Calculated properties

* HfZr5Ti4Si6 (Amm2): DFT (PBE) unit-cell parameter a 5.322 angstrom, cell length b 13.48 angstrom, lattice parameter c 7.802 angstrom, ρ_calc 5.904 g/cm3, average nearest-neighbor distance ⟨dNN⟩ 2.700 angstrom, shortest Si–X distance (X in the first shell) 2.708 angstrom
* InAlN2 (P3m1), +0.5% biaxial strain in the (0001) plane: DFT (PBEsol) unit-cell parameter a 3.324 angstrom, lattice parameter c 5.433 angstrom, ρ_calc 5.425 g/cm3, average nearest-neighbor distance ⟨dNN⟩ 1.957 angstrom, shortest N–X distance (X in the first shell) 1.868 angstrom, longest N–neighbour distance in the first coordination sphere 2.179 angstrom
* Ru11Ni (P-6m2, No. 187): DFT (PBE) unit-cell parameter a 2.713 angstrom, lattice parameter c 25.54 angstrom, ρ_calc 11.94 g/cm3, average nearest-neighbor distance ⟨dNN⟩ 2.634 angstrom
* Sc2Au2O3Se3 (C2): DFT (PBEsol) unit-cell parameter a 12.09 angstrom, cell length b 3.954 angstrom, lattice parameter c 8.931 angstrom, ρ_calc 7.256 g/cm3, average nearest-neighbor distance ⟨dNN⟩ 2.131 angstrom, β angle of the conventional unit cell 124.5 °
* ZrTi2PtSi4 (Pm, No. 6), uniaxial [010] strain of -1.5%: DFT (PBE) unit-cell parameter a 5.280 angstrom, cell length b 3.684 angstrom, lattice parameter c 6.474 angstrom, ρ_calc 6.578 g/cm3, average nearest-neighbor distance ⟨dNN⟩ 2.572 angstrom, shortest Zr–X distance (X in the first shell) 2.677 angstrom
* Au10SnBi (C2, No. 5), uniaxial [100] strain of +0.8%: DFT (PBE) unit-cell parameter a 10.26 angstrom, cell length b 5.195 angstrom, lattice parameter c 9.192 angstrom, ρ_calc 16.38 g/cm3, average nearest-neighbor distance ⟨dNN⟩ 2.914 angstrom, shortest Sn–X distance (X in the first shell) 2.942 angstrom
* InAgF2Cl2 (P4mm, No. 99), at a pressure of 2 GPa: PBE+D3(BJ) unit-cell parameter a 3.667 angstrom, lattice parameter c 7.597 angstrom, ρ_calc 5.390 g/cm3, average nearest-neighbor distance ⟨dNN⟩ 2.419 angstrom, shortest F–X distance (X in the first shell) 2.118 angstrom, longest F–neighbour distance in the first coordination sphere 2.118 angstrom
* AlBP2 (P-3m1, No. 164), at a pressure of 1.5 GPa: PBE+D3(BJ) unit-cell parameter a 3.235 angstrom, lattice parameter c 12.40 angstrom, ρ_calc 2.947 g/cm3, average nearest-neighbor distance ⟨dNN⟩ 2.102 angstrom, shortest B–X distance (X in the first shell) 1.925 angstrom, longest B–neighbour distance in the first coordination sphere 1.925 angstrom